Simulation summary

When neutral antisite Bi on the Te sublattice (Bi(Te)) (site 2 of 2) in Ag5BiTe6 (C2/m) (36-atom host supercell) is calculated with TM (remark: doubtful: the cells may differ in a second way, such as a distortion that only some of them made, so their differences needn't come from the stated change), the D(E) averaged from about 0.4 eV below to about 0.4 eV above EF is 0.484 states/eV per atom.
We ran DFT (r2SCAN) on neutral antisite Ti on the Al sublattice (Ti(Al)) in ScTiCu4Al2 (Fddd) (32-atom host supercell) and found that its D(E) averaged from about 0.4 eV below to about 0.4 eV above EF is 0.458 states/eV per atom.
When a neutral vacant Rh site (Va(Rh)) in anti-NiAs-type RhB (32-atom host supercell) is calculated with LAK, the D(E) averaged from about 0.4 eV below to about 0.4 eV above EF is 0.168 states/eV per atom.
When a neutral O interstitial (O(i)) in AgCuAl6 (Fm-3m) (32-atom host supercell) is calculated with DFT (LDA), the D(E) averaged from about 0.4 eV below to about 0.4 eV above EF is 0.346 states/eV per atom.
We ran DFT (r2SCAN) on neutral antisite Bi on the Pd sublattice (Bi(Pd)) in Pt4Pd4Bi (I4/mmm) (27-atom host supercell) and found that its D(E) averaged from about 0.4 eV below to about 0.4 eV above EF is 0.761 states/eV per atom.
We ran optB86b-vdW on neutral interstitial C (C(i)) in Hf4Nb2C3N3 (P2/m) (24-atom host supercell) and found that its D(E) averaged from about 0.4 eV below to about 0.4 eV above EF is 0.283 states/eV per atom.
When a neutral vacant Ta site (Va(Ta)) (next to 6 Se) in TaWSe2Te2 (P3m1) (36-atom host supercell) is calculated with MN12-SX (remark: doubtful: the cells may differ in a second way, such as a distortion that only some of them made, so their differences needn't come from the stated change), the D(E) averaged from about 0.4 eV below to about 0.4 eV above EF is 0.302 states/eV per atom.
When neutral antisite Rh on the In sublattice (Rh(In)) in SrRhZnIn (R3m) (32-atom host supercell) is calculated with DFT-PBEsol (remark: doubtful: the average over energy may be far from the value at the Fermi level itself, and can even change the other way), the D(E) averaged from about 0.4 eV below to about 0.4 eV above EF is 0.593 states/eV per atom.
When Zr4NiGa (I422) is calculated with DFT (LDA), the D(E) averaged from about 0.4 eV below to about 0.4 eV above EF is 1.169 states/eV per atom.
We ran r²SCAN+SOC on La substituting for Ti (La(Ti)) in MoSi2-type Ti2Pd (I4/mmm) (with 10% lanthanum) and found that its D(E) averaged from about 0.4 eV below to about 0.4 eV above EF is 0.834 states/eV per atom.
When CaPdAlSi2 (I-4m2) is calculated with vdW-DF-cx, the D(E) averaged from about 0.4 eV below to about 0.4 eV above EF is 0.212 states/eV per atom.
When neutral antisite Y on the Pt sublattice (Y(Pt)) (5-fold site) in Y2TiPt3Al4 (P-4m2) (30-atom host supercell) is calculated with optB88-vdW, the D(E) averaged from about 0.4 eV below to about 0.4 eV above EF is 0.626 states/eV per atom.